Simulation summary

VO2 in I4/m, (110) surface / r²SCAN / surface energy σ 0.63 J m⁻²
Rb2LiFeF6 in Fm-3m, (111) surface / r²SCAN / surface energy σ 0.36 J m⁻²
(21-31)-oriented W₂ReC₃ surface in P-62c, #190 / PBEsol / surface energy σ 4.13 J m⁻²
(110)-oriented NiTi₂O₅ surface in Cmcm, #63 / r2SCAN+U / surface energy σ 0.81 J m⁻²
(110)-oriented Ca₃BSb surface in Pm-3m, #221 / r²SCAN / surface energy σ 0.62 J m⁻²
(110)-oriented Hf₄NiPt₃ surface in Pmm2, #25, spin-restricted / r²SCAN / surface energy σ 1.79 J m⁻²
ThCu5Sn in Pnma, (201) surface / r2SCAN+rVV10 / surface energy σ 1.72 J m⁻²
(210)-oriented TaNb₆Al surface in Pm-3, #200 / r²SCAN / surface energy σ 2.41 J m⁻²
MnTiO₃ (manganese titanate) in Pnma, #62, (001) surface plane / r2SCAN+U / surface energy σ 1.20 J m⁻²
(001)-oriented CsAu₂ surface in Immm, #71 / r2SCAN+rVV10 / surface energy σ 0.39 J m⁻²
(102)-oriented defect chalcopyrite zinc gallium selenide surface / r2SCAN+rVV10 / surface energy σ 0.67 J m⁻²
(001)-oriented AgCd₃ surface in Pmmn, #59 / r²SCAN / surface energy σ 0.60 J m⁻²
(111)-oriented WFeGe surface in F-43m, #216, spin-restricted / r²SCAN (remark: may be polar) / surface energy σ 2.72 J m⁻²
(01-11)-oriented GeSb₂ surface in P-3m1, #164 / r2SCAN+rVV10 / surface energy σ 0.49 J m⁻²
LiAl6Si in R-3m, (01-12) surface / r2SCAN+rVV10 / surface energy σ 1.05 J m⁻²
Zr4WGe3 in P-31m, (10-11) surface / r²SCAN / surface energy σ 2.02 J m⁻²
(101)-oriented Be₅Ge₂Si₃N₁₀ surface in P-4m2, #115 / r²SCAN (remark: may be polar) / surface energy σ 2.98 J m⁻²
(11-23)-oriented α-alumina surface in R-3c, #167 / r²SCAN / surface energy σ 2.16 J m⁻² [lab value: Al2O3 (R-3c): mean surface energy 1 J/m² (from equilibrium with liquid nickel, sessile drop)]
ZnIn22SnO32 in P-42m, (111) surface / PBEsol / surface energy σ 0.56 J m⁻²
(10-11)-oriented MgTeS₃ surface in P6₃, #173 / r2SCAN+rVV10 / surface energy σ 0.45 J m⁻²
(112)-oriented L10 MgIn surface / r2SCAN+rVV10 / surface energy σ 0.76 J m⁻²
SiC (silicon carbide) in Pbca, #61, (410) surface plane / r²SCAN / surface energy σ 2.49 J m⁻² [lab value: SiC (hexagonal, P63mc): mean surface energy 3 J/m²]
(310)-oriented tetragonal tantalum surface in P4₂/mnm, #136 / r²SCAN / surface energy σ 2.79 J m⁻² [lab value: Ta (phase not stated): mean surface energy 2.5 J/m² (at melting point)]
(310)-oriented LiY₃S₄ surface in Pm-3m, #221 / r²SCAN / surface energy σ 0.86 J m⁻²